First-principles data

r2SCAN+rVV10 run on freestanding (001)-oriented monoclinic HfO₂ (P21/c) thin film with a thickness of 6 cation layers, H₂O uptake: 2 per 26 Å² per face (remark: this method missed its lab check) finished: surface energy (mean of both faces, relative to the crystal and free H2O at 0 K) = -0.04 J/m², energy change from the bare film (per H2O taken up, negative if favorable) = -1.702 eV
r2SCAN on r2SCAN+rVV10 geometries run on freestanding (111)-oriented monoclinic ZrO₂ (P21/c) thin film with a thickness of 5 cation layers, bare slab subjected to a biaxial strain of +3% (remark: not checked against measurements) finished: surface energy (mean of both faces, relative to the equally strained crystal) = 1.43 J/m², energy relative to the bulk monoclinic (P21/c) phase without strain = 513.1 meV per cation, energy of the equally strained crystal that it was cut from relative to the bulk monoclinic (P21/c) phase without strain = 44.9 meV per cation, magnitude of the difference between its faces' vacuum levels = 0.00 eV